Calculated properties

* HfWCu4 (space group F-43m): HSE06 (remark: doubtful) lowest optical phonon at the zone centre (negative if imaginary) 105.0 cm⁻¹
* Ca2Cu2NAs (space group P-6m2, hexagonal): r2SCAN lowest optical phonon at the zone centre (negative if imaginary) -174.7 cm⁻¹